1. YSc2Al in P4mm, (110) surface, 11.7 Å film: HSE06 vacuum work function 3.08 eV